Simulation summary

optB86b-vdW on r²SCAN geometries gives Y diffusing by the vacancy mechanism in NbN (niobium nitride) (space group #187) (substitutional on the Nb site, paired with a Nb vacancy, chemical potentials limited by the elemental phases or spontaneous vacancy formation, competing compounds neglected) (remark: the same calculation in r2SCAN missed its lab check; diffusion in real samples may be far faster) an Ea for diffusion, equilibrium cv, Nb-rich of 6.09 eV and an Ea for diffusion, equilibrium cv, N-rich of 3.42 eV.